Relaxed structures from a DFT study of Ru substituting for Al at the coincidence interface of Al-terminated θ-CuAl2(001) with Ti(0001)

They can include metastable forms and reference structures, such as a clean host or a free molecule. Learned potentials proposed many of the starting structures, and made any amorphous part.

A periodic cell (Al59Cu30RuTi60, net moment 2 μB), relaxed in r2SCAN with the first 33 atoms held:
150
Lattice="6.0007 6.0007 0 -12.0015 6.0007 0 -1.7239 -0.3663 21.6312" pbc="T T T"
Cu -4.832 5.656 0.276
Al -7.832 8.625 0.277
Al -4.163 10.399 0.41
Al -1.536 2.36 0.466
Ti 0.922 6.165 18.392
Ti -7.492 8.605 18.368
Ti -3.84 4.972 18.502
Ti -0.301 1.353 18.566
Ti -6.139 2.636 18.611
Ti 3.599 5.186 18.623
Ti -8.747 3.722 18.656
Ti -0.957 4.064 18.813
Ti -9.323 6.45 18.86
Ti -4.796 7.582 18.874
Ti 1.766 3.114 19.14
Ti -6.548 5.341 19.232
Ti -2.065 6.854 19.246
Ti -3.009 1.9 19.301
Ti -5.499 10.45 19.293
Cu -2.578 4.207 20.701
Cu 0.561 7.338 20.675
Cu -8.02 9.751 20.707
Al -4.906 3.702 20.839
Cu -11.01 6.674 20.825
Al 1.985 5.353 20.946
Al -6.831 7.6 20.859
Al -1.377 0.163 21.082
Al -0.518 2.738 21.098
Al -9.131 5.097 21.092
Al -7.426 2.849 21.201
Al -4.099 6.186 21.247
Cu -3.94 8.69 21.194
Al -0.828 5.589 21.53
Cu -3.834 7.8 1.327
Cu -6.906 10.833 1.304
Cu -1.072 4.837 1.392
Cu -10.044 7.748 1.38
Cu 2.02 7.736 1.384
Cu -6.748 4.51 1.497
Al -7.918 6.672 2.401
Al -5.989 8.674 2.457
Al 0.021 2.766 2.63
Al -3.048 3.789 2.587
Al 2.973 3.809 2.552
Al 1.027 5.724 2.646
Al -1.978 6.8 2.639
Al 4.088 6.751 2.628
Al -2.856 9.72 2.638
Al -10.864 5.664 2.664
Al -4.933 5.787 2.74
Al 0.006 8.599 2.735
Cu -6.936 10.69 3.714
Cu -1.009 4.758 3.784
Cu -9.943 7.717 3.755
Cu 2.065 7.74 3.789
Cu -3.991 7.82 3.816
Cu -6.963 4.764 3.871
Al -0.015 0.749 4.935
Al -1.889 2.681 4.949
Al 2.994 5.643 4.925
Al -7.936 8.689 4.919
Al -4.902 3.803 5.011
Al 1.072 3.8 4.96
Al -8.998 5.691 5.015
Al -3.067 5.774 5.003
Al -0.036 6.821 4.981
Al -6.024 6.855 5.027
Al -4.939 9.794 5.027
Al -1.964 8.741 5.112
Cu -9.976 7.735 6.147
Cu -6.975 10.683 6.147
Cu -3.935 1.7 6.163
Cu -1.019 4.774 6.157
Cu -6.965 4.747 6.281
Cu -3.984 7.854 6.301
Al -1.872 0.705 7.229
Al -5.936 2.616 7.338
Al -0.048 2.717 7.261
Al 3.034 3.698 7.334
Al -3.092 3.8 7.292
Al 1.107 5.585 7.264
Al -10.986 5.684 7.266
Al -4.942 5.843 7.324
Al -7.802 6.914 7.305
Al -2.009 6.847 7.361
Al -2.977 9.858 7.68
Al -5.786 8.895 7.761
Cu -3.763 1.559 8.542
Cu -1.104 4.886 8.556
Cu -10.015 7.625 8.585
Cu -6.707 4.598 8.703
Cu -7.071 10.733 8.692
Cu -3.882 7.921 9.077
Al -0.285 1.015 9.467
Al -3.571 5.48 9.593
Al -1.427 8.249 9.605
Al 2.881 5.22 9.716
Al -8.063 8.625 9.746
Ru -4.669 10.781 9.651
Al -2.207 3.101 9.795
Al 0.631 3.571 9.751
Al -8.56 5.903 9.801
Al 0.508 6.39 9.78
Al -6.026 6.753 9.76
Al -4.971 3.136 9.963
Ti -5.732 9.16 11.205
Ti -1.545 5.52 11.35
Ti -10.293 7.647 11.394
Ti -3.339 1.245 11.475
Ti -6.875 4.468 11.538
Ti -12.725 5.729 11.687
Ti -3.02 8.435 11.707
Ti 1.172 4.893 11.965
Ti -7.505 7.176 12.008
Ti -0.856 2.519 12.092
Ti -3.536 3.932 12.072
Ti -9.682 5.002 12.133
Ti -0.066 7.591 12.135
Ti -4.717 6.258 12.2
Ti -8.382 9.691 12.318
Ti -2.121 7.005 13.943
Ti -5.609 3.41 14.017
Ti -0.959 4.527 13.988
Ti 3.809 5.75 14.021
Ti -4.569 8.194 13.986
Ti -5.739 10.576 14.014
Ti -3.15 2.259 14.124
Ti 1.519 3.33 14.091
Ti -9.331 6.892 14.061
Ti -6.747 5.797 14.161
Ti -8.333 3.662 14.254
Ti 1.179 6.074 14.395
Ti 0.001 1.187 14.456
Ti -7.192 8.388 14.567
Ti -3.578 4.912 14.672
Ti -0.284 7.564 16.027
Ti -8.678 9.948 16.137
Ti -9.852 5.079 16.21
Ti -1.436 2.752 16.317
Ti -5.058 6.38 16.359
Ti -3.02 0.615 16.517
Ti -6.647 4.175 16.56
Ti 0.728 4.233 16.608
Ti -1.733 5.425 16.628
Ti -10.205 7.724 16.613
Ti -5.385 9.008 16.605
Ti -4.141 3.02 16.687
Ti -12.508 5.418 16.655
Ti -7.71 6.594 16.652
Ti -2.891 7.896 16.664

A periodic cell (Al59Cu30RuTi60, net moment 0.9 μB), relaxed in r2SCAN with the first 33 atoms held:
150
Lattice="6.0007 6.0007 0 -12.0015 6.0007 0 -1.7239 -0.3663 21.6312" pbc="T T T"
Cu -4.832 5.656 0.276
Al -7.832 8.625 0.277
Al -4.163 10.399 0.41
Al -1.536 2.36 0.466
Ti 0.922 6.165 18.392
Ti -7.492 8.605 18.368
Ti -3.84 4.972 18.502
Ti -0.301 1.353 18.566
Ti -6.139 2.636 18.611
Ti 3.599 5.186 18.623
Ti -8.747 3.722 18.656
Ti -0.957 4.064 18.813
Ti -9.323 6.45 18.86
Ti -4.796 7.582 18.874
Ti 1.766 3.114 19.14
Ti -6.548 5.341 19.232
Ti -2.065 6.854 19.246
Ti -3.009 1.9 19.301
Ti -5.499 10.45 19.293
Cu -2.578 4.207 20.701
Cu 0.561 7.338 20.675
Cu -8.02 9.751 20.707
Al -4.906 3.702 20.839
Cu -11.01 6.674 20.825
Al 1.985 5.353 20.946
Al -6.831 7.6 20.859
Al -1.377 0.163 21.082
Al -0.518 2.738 21.098
Al -9.131 5.097 21.092
Al -7.426 2.849 21.201
Al -4.099 6.186 21.247
Cu -3.94 8.69 21.194
Al -0.828 5.589 21.53
Cu -3.815 7.804 1.303
Cu -6.866 10.851 1.297
Cu -0.985 4.812 1.389
Cu 2.052 7.74 1.384
Cu -10.014 7.778 1.387
Cu -6.719 4.51 1.487
Al -7.884 6.669 2.363
Al -5.97 8.679 2.443
Al 0.052 2.76 2.644
Al -2.991 3.799 2.579
Al 3.035 3.828 2.562
Al 1.089 5.731 2.648
Al -1.941 6.786 2.576
Al 4.125 6.759 2.623
Al -2.825 9.738 2.6
Al -10.812 5.699 2.656
Al -4.888 5.775 2.722
Al 0.039 8.594 2.722
Cu -6.876 10.725 3.709
Cu -3.888 1.757 3.785
Cu -6.921 4.778 3.848
Cu -0.944 4.775 3.776
Cu -9.883 7.748 3.763
Cu -3.947 7.825 3.759
Al 0.054 0.797 4.946
Al -3.028 5.736 4.916
Al 3.04 5.669 4.931
Al -7.876 8.73 4.934
Al -1.853 2.725 4.951
Al -4.864 3.801 4.994
Al 1.129 3.845 4.97
Al -8.934 5.739 5.004
Al 0.052 6.821 4.999
Al -5.998 6.856 5.001
Al -1.877 8.738 5.013
Al -4.855 9.835 4.959
Cu -6.872 10.739 6.129
Cu -3.885 1.728 6.17
Cu -0.959 4.798 6.157
Cu -9.921 7.772 6.162
Cu -3.952 7.833 6.178
Cu -6.902 4.763 6.25
Al -1.78 0.769 7.137
Al -1.905 6.912 7.131
Al 0.014 2.785 7.247
Al 3.105 3.767 7.303
Al -3.041 3.874 7.29
Al -4.933 5.835 7.343
Al -5.853 2.692 7.36
Al -10.862 5.753 7.398
Al -7.867 6.827 7.373
Al -5.948 8.745 7.404
Al 1.11 5.71 7.453
Al -2.857 9.783 7.519
Cu -3.573 1.674 8.55
Cu -1.155 5.076 8.56
Cu -10.021 7.841 8.618
Cu -6.874 10.794 8.624
Cu -6.773 4.639 8.738
Cu -3.866 7.817 8.678
Al -0.533 1.208 9.482
Al -1.354 7.896 9.56
Al 0.564 3.718 9.747
Al 2.985 5.251 9.664
Al -3.557 5.613 9.712
Al -8.881 5.771 9.681
Al -4.789 9.954 9.677
Al -2.228 3.296 9.834
Al -5.972 6.828 9.822
Al -7.929 8.724 9.78
Al -4.981 3.107 9.947
Ru 0.71 6.33 9.979
Ti -1.435 5.511 11.319
Ti -3.201 1.276 11.421
Ti -10.351 7.694 11.367
Ti -7.045 4.252 11.476
Ti -3.228 8.146 11.47
Ti -6.678 11.551 11.534
Ti -7.825 6.925 11.886
Ti -5.955 8.829 11.887
Ti 1.245 4.923 11.974
Ti -0.847 2.546 12.08
Ti -3.565 3.937 12.12
Ti -9.816 4.861 12.147
Ti 0.054 7.664 12.099
Ti -4.843 6.163 12.366
Ti -8.472 9.584 12.364
Ti -2.084 7.007 13.875
Ti -0.981 4.534 13.991
Ti 3.771 5.718 13.966
Ti -3.155 2.256 14.114
Ti 1.457 3.315 14.122
Ti -5.625 3.433 14.072
Ti -6.859 5.777 14.142
Ti -9.443 6.857 14.054
Ti -5.757 10.566 14.083
Ti -8.34 3.639 14.18
Ti -4.495 8.137 14.161
Ti -0.089 1.182 14.435
Ti 1.162 6.083 14.418
Ti -7.192 8.349 14.521
Ti -3.584 4.922 14.715
Ti -0.298 7.559 16.036
Ti -8.675 9.935 16.109
Ti -9.847 5.039 16.208
Ti -1.45 2.758 16.329
Ti -5.111 6.354 16.364
Ti -3.017 0.603 16.5
Ti -6.686 4.17 16.577
Ti 0.729 4.23 16.624
Ti -1.736 5.426 16.633
Ti -7.738 6.6 16.638
Ti -10.235 7.713 16.613
Ti -5.414 8.998 16.65
Ti -4.156 3.012 16.701
Ti -12.508 5.42 16.668
Ti -2.916 7.896 16.677

A periodic cell (Al59Cu30RuTi60, net moment 0.3 μB), relaxed in r2SCAN with the first 33 atoms held:
150
Lattice="6.0007 6.0007 0 -12.0015 6.0007 0 -1.7239 -0.3663 21.6312" pbc="T T T"
Cu -4.832 5.656 0.276
Al -7.832 8.625 0.277
Al -4.163 10.399 0.41
Al -1.536 2.36 0.466
Ti 0.922 6.165 18.392
Ti -7.492 8.605 18.368
Ti -3.84 4.972 18.502
Ti -0.301 1.353 18.566
Ti -6.139 2.636 18.611
Ti 3.599 5.186 18.623
Ti -8.747 3.722 18.656
Ti -0.957 4.064 18.813
Ti -9.323 6.45 18.86
Ti -4.796 7.582 18.874
Ti 1.766 3.114 19.14
Ti -6.548 5.341 19.232
Ti -2.065 6.854 19.246
Ti -3.009 1.9 19.301
Ti -5.499 10.45 19.293
Cu -2.578 4.207 20.701
Cu 0.561 7.338 20.675
Cu -8.02 9.751 20.707
Al -4.906 3.702 20.839
Cu -11.01 6.674 20.825
Al 1.985 5.353 20.946
Al -6.831 7.6 20.859
Al -1.377 0.163 21.082
Al -0.518 2.738 21.098
Al -9.131 5.097 21.092
Al -7.426 2.849 21.201
Al -4.099 6.186 21.247
Cu -3.94 8.69 21.194
Al -0.828 5.589 21.53
Cu -3.748 7.766 1.321
Cu -6.791 10.817 1.318
Cu -0.797 4.714 1.433
Cu 2.157 7.673 1.396
Cu -9.948 7.762 1.409
Cu -6.655 4.491 1.474
Al -7.782 6.647 2.388
Al -5.864 8.635 2.464
Al -2.832 3.73 2.639
Al 3.156 3.764 2.628
Al -1.832 6.709 2.582
Al 4.213 6.711 2.64
Al -2.73 9.707 2.591
Al 0.139 2.677 2.705
Al -10.713 5.671 2.685
Al -4.715 5.698 2.721
Al 1.216 5.685 2.672
Al 0.16 8.572 2.717
Cu -6.75 10.688 3.734
Cu -3.781 1.717 3.808
Cu -6.77 4.734 3.826
Cu -0.801 4.728 3.844
Cu -9.758 7.694 3.806
Cu -3.793 7.765 3.784
Al 3.154 5.617 4.92
Al -7.708 8.644 4.939
Al 0.218 0.747 4.998
Al -1.727 2.675 5
Al 1.267 3.734 5.027
Al -4.689 3.78 5.015
Al -8.766 5.687 5.015
Al -2.817 5.725 5.046
Al -5.815 6.799 4.983
Al 0.163 6.77 5.016
Al -1.711 8.669 4.997
Al -4.71 9.781 4.957
Cu -6.737 10.684 6.135
Cu -3.767 1.718 6.212
Cu -6.716 4.702 6.211
Cu -0.8 4.705 6.247
Cu -3.738 7.785 6.207
Cu -9.735 7.669 6.253
Al -1.658 0.755 7.07
Al 1.351 5.57 7.242
Al -5.848 2.529 7.327
Al -4.784 5.867 7.314
Al -8.73 9.658 7.308
Al -2.719 9.742 7.342
Al 0.244 2.636 7.375
Al -2.925 3.818 7.413
Al -7.639 6.748 7.427
Al -5.757 8.741 7.387
Al -10.671 5.673 7.483
Al -1.956 6.557 7.68
Cu -3.494 1.511 8.618
Cu -6.801 10.847 8.559
Cu -6.526 4.655 8.682
Cu -0.682 4.677 8.674
Cu -3.74 7.887 8.747
Cu -9.593 7.609 8.8
Ru -3.756 5.27 9.518
Al -1.085 1.028 9.607
Al 2.757 5.062 9.61
Al -8.727 5.283 9.616
Al 0.458 6.619 9.619
Al -1.47 8.555 9.645
Al -7.588 8.824 9.709
Al -4.957 9.872 9.839
Al 0.754 3.052 9.928
Al -5.742 6.813 9.906
Al -4.863 3.133 10.035
Al -2.166 3.308 10.032
Ti -1.933 5.983 10.887
Ti -10.724 6.669 11.144
Ti -7.058 11.126 11.448
Ti -3.385 1.075 11.468
Ti -6.764 4.464 11.531
Ti -3.362 8.184 11.519
Ti -8.027 6.91 11.646
Ti 0.513 4.96 11.752
Ti -9.223 9.406 11.94
Ti -6.047 8.633 12.007
Ti -0.071 7.671 12.137
Ti -0.874 2.15 12.166
Ti -9.59 4.604 12.15
Ti -3.45 3.854 12.265
Ti -4.655 6.119 12.373
Ti 3.596 5.512 13.845
Ti -9.589 6.814 13.919
Ti -2.169 6.934 13.852
Ti -5.677 3.474 14.047
Ti -1.175 4.441 13.979
Ti -6.899 5.904 14.038
Ti -5.715 10.655 13.988
Ti -3.243 2.143 14.137
Ti 1.247 3.275 14.092
Ti -4.573 8.144 14.189
Ti 1.042 5.998 14.312
Ti -8.331 3.627 14.362
Ti -7.423 8.517 14.379
Ti -0.304 1.178 14.657
Ti -3.677 4.884 14.822
Ti -0.362 7.584 15.999
Ti -9.921 5.047 16.247
Ti -8.796 9.904 16.175
Ti -5.186 6.36 16.393
Ti 2.895 6.559 16.434
Ti -1.572 2.747 16.469
Ti -7.822 6.651 16.534
Ti -6.717 4.206 16.572
Ti 0.642 4.214 16.6
Ti -12.586 5.375 16.647
Ti -10.307 7.695 16.589
Ti -5.494 8.986 16.608
Ti -4.223 2.984 16.74
Ti -1.775 5.444 16.65
Ti -2.972 7.869 16.672

A periodic cell (Al59Cu30RuTi60, net moment 0.1 μB), relaxed in r2SCAN with the first 33 atoms held:
150
Lattice="6.0007 6.0007 0 -12.0015 6.0007 0 -1.7239 -0.3663 21.6312" pbc="T T T"
Cu -4.832 5.656 0.276
Al -7.832 8.625 0.277
Al -4.163 10.399 0.41
Al -1.536 2.36 0.466
Ti 0.922 6.165 18.392
Ti -7.492 8.605 18.368
Ti -3.84 4.972 18.502
Ti -0.301 1.353 18.566
Ti -6.139 2.636 18.611
Ti 3.599 5.186 18.623
Ti -8.747 3.722 18.656
Ti -0.957 4.064 18.813
Ti -9.323 6.45 18.86
Ti -4.796 7.582 18.874
Ti 1.766 3.114 19.14
Ti -6.548 5.341 19.232
Ti -2.065 6.854 19.246
Ti -3.009 1.9 19.301
Ti -5.499 10.45 19.293
Cu -2.578 4.207 20.701
Cu 0.561 7.338 20.675
Cu -8.02 9.751 20.707
Al -4.906 3.702 20.839
Cu -11.01 6.674 20.825
Al 1.985 5.353 20.946
Al -6.831 7.6 20.859
Al -1.377 0.163 21.082
Al -0.518 2.738 21.098
Al -9.131 5.097 21.092
Al -7.426 2.849 21.201
Al -4.099 6.186 21.247
Cu -3.94 8.69 21.194
Al -0.828 5.589 21.53
Cu -3.811 7.776 1.303
Cu -6.87 10.827 1.313
Cu -0.987 4.795 1.394
Cu -10.016 7.746 1.394
Cu 2.088 7.679 1.392
Cu -6.722 4.489 1.479
Al -7.883 6.645 2.379
Al -5.964 8.643 2.443
Al -2.964 3.737 2.609
Al 3.034 3.775 2.593
Al 1.088 5.689 2.65
Al -1.931 6.763 2.59
Al -2.825 9.703 2.6
Al 0.064 2.741 2.65
Al -10.821 5.658 2.686
Al -4.865 5.706 2.721
Al 4.148 6.73 2.653
Al 0.065 8.569 2.7
Cu -6.885 10.67 3.732
Cu -6.914 4.728 3.84
Cu -0.939 4.734 3.787
Cu -9.904 7.699 3.786
Cu 2.116 7.7 3.796
Cu -3.948 7.775 3.754
Al 3.044 5.607 4.948
Al -3.013 5.704 4.931
Al 0.038 0.722 5.004
Al -1.838 2.659 4.974
Al -4.859 3.757 4.986
Al 1.112 3.763 5.007
Al -8.945 5.69 4.994
Al -5.994 6.802 4.978
Al 0.042 6.788 4.989
Al -7.895 8.657 4.962
Al -1.884 8.682 5
Al -4.868 9.777 4.966
Cu -3.879 1.695 6.18
Cu -6.917 4.714 6.234
Cu -0.957 4.751 6.17
Cu -9.953 7.7 6.206
Cu -3.952 7.783 6.174
Cu -6.885 10.641 6.166
Al -1.849 0.587 7.248
Al -1.904 6.873 7.194
Al -0.079 2.675 7.308
Al -3.049 3.846 7.267
Al 1.196 5.587 7.28
Al -4.95 5.798 7.338
Al -5.857 2.645 7.352
Al 3.105 3.67 7.367
Al -7.91 6.763 7.372
Al -5.967 8.66 7.415
Al -2.977 9.855 7.397
Al -11.104 5.845 7.599
Cu -3.615 1.612 8.596
Cu -1.062 5.002 8.556
Cu -6.813 4.612 8.688
Cu -10.113 7.779 8.687
Cu -3.878 7.793 8.662
Cu -6.864 10.569 8.763
Ru -0.795 1.279 9.448
Al -1.495 8.193 9.559
Al -4.603 9.954 9.641
Al 3.056 5.325 9.697
Al -3.528 5.595 9.653
Al -8.792 5.811 9.748
Al 0.581 6.433 9.774
Al -6.01 6.791 9.81
Al -8.067 8.603 9.771
Al -4.997 3.207 9.945
Al -2.239 3.259 9.855
Al 0.499 3.553 9.855
Ti -12.529 5.752 11.336
Ti -1.487 5.548 11.371
Ti -3.308 1.284 11.486
Ti -7.024 4.32 11.511
Ti -10.421 7.61 11.474
Ti -3.282 8.106 11.519
Ti -5.996 9.018 11.721
Ti -7.741 7.015 11.946
Ti 1.153 4.989 11.986
Ti -3.558 3.969 12.09
Ti -0.053 7.641 12.138
Ti -0.957 2.683 12.17
Ti -9.738 4.856 12.16
Ti -8.539 9.691 12.279
Ti -4.915 6.165 12.353
Ti 3.833 5.775 13.918
Ti -2.126 7.034 13.924
Ti -5.73 10.611 14.038
Ti -3.17 2.268 14.144
Ti 1.473 3.338 14.123
Ti -5.613 3.43 14.052
Ti -0.953 4.611 14.055
Ti -9.407 6.868 14.073
Ti -4.564 8.17 14.104
Ti -8.353 3.625 14.238
Ti -6.857 5.772 14.181
Ti -0.034 1.217 14.39
Ti 1.222 6.096 14.406
Ti -7.223 8.407 14.451
Ti -3.567 4.916 14.691
Ti -0.291 7.569 16.022
Ti -8.664 9.971 16.083
Ti -9.845 5.063 16.219
Ti -1.432 2.775 16.306
Ti -5.093 6.367 16.355
Ti -2.996 0.618 16.509
Ti -6.675 4.181 16.58
Ti 0.741 4.252 16.632
Ti -12.497 5.444 16.642
Ti -7.725 6.63 16.637
Ti -10.221 7.741 16.618
Ti -5.425 9.013 16.623
Ti -4.148 3.019 16.702
Ti -1.737 5.442 16.655
Ti -2.919 7.905 16.674

A periodic cell (Al59Cu30RuTi60), relaxed in r2SCAN with the first 33 atoms held:
150
Lattice="6.0007 6.0007 0 -12.0015 6.0007 0 -1.7239 -0.3663 21.6312" pbc="T T T"
Cu -4.832 5.656 0.276
Al -7.832 8.625 0.277
Al -4.163 10.399 0.41
Al -1.536 2.36 0.466
Ti 0.922 6.165 18.392
Ti -7.492 8.605 18.368
Ti -3.84 4.972 18.502
Ti -0.301 1.353 18.566
Ti -6.139 2.636 18.611
Ti 3.599 5.186 18.623
Ti -8.747 3.722 18.656
Ti -0.957 4.064 18.813
Ti -9.323 6.45 18.86
Ti -4.796 7.582 18.874
Ti 1.766 3.114 19.14
Ti -6.548 5.341 19.232
Ti -2.065 6.854 19.246
Ti -3.009 1.9 19.301
Ti -5.499 10.45 19.293
Cu -2.578 4.207 20.701
Cu 0.561 7.338 20.675
Cu -8.02 9.751 20.707
Al -4.906 3.702 20.839
Cu -11.01 6.674 20.825
Al 1.985 5.353 20.946
Al -6.831 7.6 20.859
Al -1.377 0.163 21.082
Al -0.518 2.738 21.098
Al -9.131 5.097 21.092
Al -7.426 2.849 21.201
Al -4.099 6.186 21.247
Cu -3.94 8.69 21.194
Al -0.828 5.589 21.53
Cu -3.829 7.815 1.312
Cu -6.893 10.86 1.294
Cu -1.032 4.837 1.388
Cu -10.03 7.79 1.387
Cu 2.023 7.77 1.38
Cu -6.749 4.509 1.487
Al -7.914 6.678 2.375
Al -5.995 8.692 2.45
Al 0.023 2.781 2.639
Al -3.028 3.817 2.584
Al 2.991 3.852 2.552
Al -10.847 5.718 2.648
Al -1.976 6.804 2.604
Al 4.09 6.775 2.62
Al -2.86 9.75 2.631
Al -4.931 5.791 2.726
Al 1.044 5.763 2.651
Al 0.015 8.613 2.735
Cu -6.913 10.742 3.704
Cu -3.918 1.777 3.786
Cu -0.988 4.789 3.779
Cu -9.925 7.77 3.764
Cu -3.988 7.832 3.77
Cu -6.954 4.778 3.855
Al 0.011 0.814 4.94
Al 3.015 5.69 4.92
Al -7.914 8.744 4.919
Al -4.902 9.847 4.95
Al -1.891 2.743 4.964
Al -4.907 3.817 5.019
Al 1.088 3.849 4.955
Al -8.972 5.748 4.989
Al -3.063 5.766 4.955
Al -6.046 6.856 5.01
Al -0.016 6.863 4.997
Al -1.944 8.751 5.068
Cu -6.909 10.759 6.127
Cu -3.929 1.76 6.173
Cu -0.994 4.834 6.159
Cu -9.967 7.779 6.168
Cu -4.03 7.851 6.193
Cu -6.955 4.769 6.261
Al -1.823 0.794 7.162
Al -0.034 2.818 7.271
Al 3.112 3.746 7.324
Al -3.073 3.894 7.288
Al -10.822 5.7 7.348
Al 1.174 5.654 7.255
Al -2.05 6.902 7.259
Al -5.949 2.656 7.378
Al -4.985 5.83 7.37
Al -7.92 6.816 7.367
Al -6.021 8.759 7.41
Al -2.779 9.633 7.68
Cu -3.677 1.665 8.561
Cu -1.081 5.092 8.573
Cu -10.047 7.839 8.613
Cu -6.899 10.828 8.616
Cu -4.086 7.852 8.734
Cu -6.809 4.611 8.755
Al -0.479 1.189 9.495
Ru -1.375 7.948 9.496
Al 2.962 5.259 9.648
Al -3.404 5.721 9.655
Al -8.85 5.845 9.723
Al -4.791 10.106 9.659
Al -2.223 3.272 9.805
Al 0.578 3.693 9.788
Al 0.6 6.454 9.823
Al -6.035 6.705 9.832
Al -7.917 8.705 9.777
Al -5.069 3.159 10.003
Ti -2.996 8.199 11.289
Ti -3.213 1.258 11.45
Ti -1.425 5.519 11.407
Ti -10.338 7.722 11.403
Ti -7.058 4.303 11.503
Ti -6.7 11.526 11.538
Ti -5.831 8.811 11.8
Ti -7.785 6.991 11.928
Ti 1.298 4.969 11.976
Ti -0.85 2.514 12.07
Ti -3.51 3.914 12.1
Ti -9.788 4.91 12.152
Ti 0.05 7.554 12.214
Ti -4.743 6.137 12.29
Ti -8.423 9.601 12.38
Ti -2.081 6.994 13.903
Ti -5.6 3.427 14.035
Ti -0.953 4.524 14.015
Ti 3.816 5.73 13.983
Ti -3.14 2.245 14.135
Ti 1.484 3.301 14.114
Ti -8.317 3.635 14.142
Ti -6.799 5.773 14.121
Ti -9.392 6.855 14.083
Ti -4.485 8.125 14.122
Ti -5.727 10.553 14.07
Ti -0.04 1.174 14.435
Ti 1.2 6.049 14.445
Ti -7.155 8.349 14.514
Ti -3.565 4.907 14.691
Ti -0.278 7.565 16.016
Ti -8.654 9.931 16.096
Ti -9.826 5.027 16.197
Ti -1.429 2.75 16.329
Ti -5.081 6.35 16.36
Ti -2.999 0.6 16.515
Ti -6.665 4.166 16.555
Ti 0.747 4.219 16.631
Ti -1.722 5.428 16.637
Ti -7.712 6.59 16.642
Ti -10.208 7.706 16.62
Ti -5.398 8.991 16.638
Ti -4.14 3.01 16.703
Ti -12.488 5.415 16.672
Ti -2.898 7.901 16.671

A periodic cell (Al59Cu30RuTi60, net moment 0.4 μB), relaxed in r2SCAN with the first 33 atoms held:
150
Lattice="6.0007 6.0007 0 -12.0015 6.0007 0 -1.7239 -0.3663 21.6312" pbc="T T T"
Cu -4.832 5.656 0.276
Al -7.832 8.625 0.277
Al -4.163 10.399 0.41
Al -1.536 2.36 0.466
Ti 0.922 6.165 18.392
Ti -7.492 8.605 18.368
Ti -3.84 4.972 18.502
Ti -0.301 1.353 18.566
Ti -6.139 2.636 18.611
Ti 3.599 5.186 18.623
Ti -8.747 3.722 18.656
Ti -0.957 4.064 18.813
Ti -9.323 6.45 18.86
Ti -4.796 7.582 18.874
Ti 1.766 3.114 19.14
Ti -6.548 5.341 19.232
Ti -2.065 6.854 19.246
Ti -3.009 1.9 19.301
Ti -5.499 10.45 19.293
Cu -2.578 4.207 20.701
Cu 0.561 7.338 20.675
Cu -8.02 9.751 20.707
Al -4.906 3.702 20.839
Cu -11.01 6.674 20.825
Al 1.985 5.353 20.946
Al -6.831 7.6 20.859
Al -1.377 0.163 21.082
Al -0.518 2.738 21.098
Al -9.131 5.097 21.092
Al -7.426 2.849 21.201
Al -4.099 6.186 21.247
Cu -3.94 8.69 21.194
Al -0.828 5.589 21.53
Cu -3.789 7.777 1.327
Cu -6.858 10.831 1.303
Cu -0.964 4.801 1.408
Cu 2.107 7.692 1.398
Cu -9.998 7.761 1.389
Cu -6.699 4.497 1.479
Al -7.848 6.654 2.37
Al -5.933 8.649 2.449
Al 0.08 2.747 2.644
Al -2.941 3.758 2.626
Al 3.058 3.791 2.586
Al 4.165 6.742 2.648
Al -1.896 6.772 2.629
Al -2.786 9.712 2.606
Al -10.796 5.661 2.665
Al -4.815 5.735 2.734
Al 1.112 5.71 2.66
Al 0.102 8.593 2.724
Cu -6.855 10.68 3.714
Cu -3.855 1.725 3.809
Cu -6.861 4.746 3.84
Cu -0.914 4.747 3.813
Cu -9.857 7.7 3.76
Cu -3.892 7.793 3.798
Al 0.06 0.74 4.938
Al 3.071 5.624 4.928
Al -7.823 8.649 4.925
Al -1.819 2.692 4.991
Al -4.786 3.797 5.02
Al 1.159 3.78 4.971
Al -8.882 5.671 4.98
Al -2.931 5.755 5.047
Al -5.909 6.806 5.015
Al 0.068 6.781 5.008
Al -1.823 8.684 5.044
Al -4.842 9.778 4.969
Cu -9.88 7.689 6.142
Cu -6.876 10.664 6.146
Cu -3.851 1.721 6.195
Cu -6.826 4.698 6.232
Cu -0.917 4.742 6.213
Cu -3.854 7.816 6.243
Al -1.794 0.675 7.193
Al 0.057 2.669 7.245
Al 3.151 3.657 7.347
Al -10.829 5.612 7.273
Al 1.236 5.556 7.28
Al -7.772 6.761 7.339
Al 0.064 8.506 7.338
Al -3.042 3.837 7.399
Al -4.869 5.877 7.353
Al -5.881 8.718 7.453
Al -2.791 9.769 7.476
Al -2.064 6.602 7.656
Cu -9.923 7.561 8.543
Cu -3.666 1.53 8.564
Cu -0.84 4.705 8.645
Cu -6.601 4.633 8.69
Cu -6.841 10.708 8.684
Cu -3.841 7.92 8.821
Al -0.463 1.156 9.443
Ru -3.745 5.329 9.565
Al -1.463 8.464 9.64
Al 1.059 3.468 9.682
Al 3.038 5.329 9.665
Al -8.568 5.727 9.742
Al 0.484 6.515 9.691
Al -7.985 8.591 9.725
Al -4.67 10.193 9.682
Al -2.25 3.171 9.896
Al -5.854 6.785 9.88
Al -4.9 3.153 10.006
Ti -1.881 5.847 11.005
Ti -10.334 7.363 11.296
Ti -3.324 1.183 11.539
Ti -3.332 8.281 11.524
Ti -6.827 4.405 11.561
Ti -6.643 11.636 11.591
Ti -6.015 9.008 11.745
Ti 0.743 4.96 11.865
Ti -7.703 7.03 11.955
Ti -0.807 2.445 12.074
Ti -0.061 7.633 12.133
Ti -3.443 3.869 12.202
Ti -9.629 4.847 12.174
Ti -8.772 9.683 12.161
Ti -4.715 6.151 12.298
Ti -2.178 6.997 13.826
Ti 3.762 5.667 13.925
Ti -5.62 3.433 14.043
Ti -1.073 4.543 13.964
Ti -9.481 6.875 14.03
Ti 1.364 3.333 14.092
Ti -4.579 8.154 14.106
Ti -5.709 10.6 14.066
Ti -3.156 2.242 14.158
Ti -6.834 5.816 14.153
Ti -8.333 3.632 14.285
Ti 1.158 6.056 14.346
Ti -7.288 8.447 14.44
Ti -0.139 1.197 14.503
Ti -3.624 4.913 14.765
Ti -0.336 7.572 15.995
Ti -8.736 9.938 16.122
Ti -9.869 5.063 16.241
Ti -1.488 2.764 16.386
Ti -5.129 6.363 16.39
Ti -3.048 0.591 16.48
Ti -6.684 4.186 16.569
Ti 0.69 4.242 16.603
Ti -1.75 5.441 16.649
Ti -7.76 6.636 16.611
Ti -10.263 7.723 16.602
Ti -5.447 8.997 16.607
Ti -4.181 2.998 16.721
Ti -12.539 5.412 16.651
Ti -2.938 7.884 16.658
